* RbSc7Ta2B16O2 (space group P-6m2): r2SCAN+rVV10 E_f -1.21 eV per atom
* 2H-NaTaS2, (0001) facet: r²SCAN surface energy 0.75 J m⁻²
* LiBaSrOsO6 (space group F-43m): HSE theoretical band-gap energy 0.24 eV
* Zn2I3Br (space group Cmc21): HSE theoretical band-gap energy 3.48 eV
* CsCd2AsTe (space group P4/mmm): r2SCAN+rVV10 mass per unit volume 5.81 g/cm3, E_coh per atom 2.45 eV per atom
* ordered W0.875Mo0.125 (space group R-3m), (01-12) facet: r²SCAN (remark: on (01−12), with the saddle 0.21 eV below the gas) ΔE‡_diss from H2O(g) (r²SCAN) 0.00 eV
* Pt19Ag6Au5B4 (space group P1): r²SCAN mass per unit volume 17.36 g/cm3, E_coh per atom 5.03 eV per atom, N(EF) 0.35 per eV per atom
* SrIn2P2 (space group P63/mmc): HSE theoretical band-gap energy 1.02 eV
* KReO3 (space group Cmmm): r²SCAN shear modulus of elasticity 68 GPa, modulus of elasticity 174 GPa
* La3Os (space group Pnma): r²SCAN mass per unit volume 8.03 g/cm3, decomposition energy ΔEd (compound minus competing phases) 20 meV/atom, E_coh per atom 5.13 eV per atom, N(EF) 1.12 per eV per atom
* K2SrO2 (space group Pbcn): r2SCAN+rVV10 magnetization M 0.00 Bohr magnetons per atom
* ordered MgHf0.25Ti0.75N2 (space group R-3m): r2SCAN+rVV10 shear modulus of elasticity 166 GPa, modulus of elasticity 396 GPa
* TaAu2 (space group Immm): r²SCAN atomic volume 17.1 Å^3/atom
* LiTi2Ta6Nb10C15S6 (space group P-31m): r²SCAN theoretical band-gap energy 0.00 eV
* Ni(NO3)2 (space group I41/a), (101) surface: r2SCAN+U+rVV10 surface energy 0.21 J m⁻²
* Nd2Si2O7 (space group P41212): r²SCAN incompressibility 142 GPa